DFT results

pristine Cu(111), ordered monolayer of the carboxylic acid C3H6O2 (R-COOH → RCOO* + ½ H2, R = ethyl), 1-molecule cell, 3.64 molecules/nm²; BEEF-vdW on rev-vdW-DF2 geometries (remark: this kind of calculation missed its lab check; such changes were mostly too negative); ΔΦ -0.84 eV
clean α-Al2O3(0001) surface, ordered monolayer of the carboxylic acid C12H24O2 (R-COOH → RCOO* + H*, R = undecyl, H* on a surface anion), 2-molecule cell, 3.41 molecules/nm²; r2SCAN+rVV10 on rev-vdW-DF2 geometries (remark: this kind of calculation missed its lab check; such changes were mostly too negative); ΔWF upon coating (vacuum-level offset, band bending not included) -0.89 eV